Calculated properties

samarium aluminate perovskite / r²SCAN / distance to the next valence band: 0.00 eV
K3O(NO2) [I4cm] / r²SCAN / distance to the next valence band: 0.03 eV
Ag3ZrF7 [Cm] / r²SCAN / distance to the next valence band: 0.01 eV
LiAg2PS4 [I-42m] / r²SCAN / distance to the next valence band: 0.26 eV
Na2Ru(NO)(NO2)4(OH)·2H2O [C2/m] / r²SCAN / distance to the next valence band: 0.00 eV
CsDyTe4 [P4/nbm] / r2SCAN+rVV10 / distance to the next valence band: 0.77 eV
AgPtSbS3 [P212121] / r²SCAN / distance to the next valence band: 0.05 eV
BaPtV2O8 [P-3] / r²SCAN / distance to the next valence band: 0.03 eV
chalcopyrite ZnGeSb2 [I-42d] / r2SCAN+rVV10 / distance to the next valence band: 0.00 eV
KPbDyBr6 [P-31c] / r2SCAN+rVV10 / distance to the next valence band: 0.00 eV
Li2HgSnF8 [Cmmm] / r²SCAN / distance to the next valence band: 0.99 eV
C12H5Cl2N5O7 [P-1] / r2SCAN+rVV10 / distance to the next valence band: 0.06 eV
BaSnS3 [C2/c] / r2SCAN+rVV10 / distance to the next valence band: 0.07 eV
Rb2MgBr4 [P21/m] / r2SCAN+rVV10 / distance to the next valence band: 0.02 eV
Hf2Ru3Sb2 [R3m] / r²SCAN / distance to the next valence band: 0.00 eV
Ruddlesden–Popper SrPr2Al2O7 / r²SCAN / distance to the next valence band: 0.00 eV